Simulation summary

* (110)-oriented AlMoTaTi surface (P4mm, no. 99), film 4.6 angstroms in thickness: r2SCAN+SOC (remark: doubtful: it includes the strain energy of another functional's geometry) surface energy σ 2.3 J/m^2
* (010)-oriented Ga2La3Ni4 surface (C2/m, no. 12), film 4.2 angstroms in thickness: r²SCAN surface energy σ 1.1 J/m^2
* (111)-oriented AsFe3 surface (Pm-3m, no. 221), film 6.2 angstroms in thickness: LDA surface energy σ 1.7 J/m^2
* (11-20)-oriented AlCaCuZn surface (R3m, no. 160), film 6.4 angstroms in thickness: HSE06 (remark: doubtful: it includes the strain energy of another functional's geometry) surface energy σ 1.0 J/m^2
* (100)-oriented Co2PdSi2 surface (P4/mbm, no. 127), film 13.2 angstroms in thickness: WC (remark: doubtful: it includes the strain energy of another functional's geometry) surface energy σ 2.4 J/m^2
* MgCd2HgTe4 (R3m), (11-20) surface, 9.2 Å film: PET-OMat-S (machine-learned potential) surface energy σ 0.2 J/m^2
* PuOF (P4/nmm), (100) surface, 7.8 Å film: r2SCAN+SOC (remark: doubtful: it includes the strain energy of another functional's geometry) surface energy σ 0.9 J/m^2
* (001)-oriented O3Sr2Zn surface (C2/c, no. 15), film 11.8 angstroms in thickness: LDA (remark: doubtful: it includes the strain energy of another functional's geometry) surface energy σ 1.1 J/m^2
* (110)-oriented Nb2TaW8 surface (C2/m, no. 12), film 9.3 angstroms in thickness: r2SCAN+rVV10 surface energy σ 4.3 J/m^2
* Ti2VC3 (I4/mmm), (100) surface, 9.0 Å film: MACE-MPA-0 (machine-learned potential) surface energy σ 3.2 J/m^2
* V4Rh5 (I4/mmm), (100) surface, 8.0 Å film: r²SCAN surface energy σ 2.7 J/m^2
* (11-20)-oriented AsKO6Se surface (P312, no. 149), film 4.8 angstroms in thickness: HSE06 surface energy σ 0.3 J/m^2
* (010)-oriented AlRh5 surface (Cmmm, no. 65), film 11.4 angstroms in thickness: BEEF-vdW (remark: doubtful: it includes the strain energy of another functional's geometry) surface energy σ 2.1 J/m^2
* (001)-oriented NiO3Tl surface (Pnma, no. 62), film 10.4 angstroms in thickness: HISS (remark: doubtful: it includes the strain energy of another functional's geometry) surface energy σ 0.9 J/m^2
* (110)-oriented CaLa2Mg surface (P4/mmm, no. 123), film 11.3 angstroms in thickness: HSE06 (remark: doubtful: it includes the strain energy of another functional's geometry) surface energy σ 0.7 J/m^2
* Rh5Zn4Si (P4/mmm), (101) surface, 11.6 Å film: r²SCAN surface energy σ 2.2 J/m^2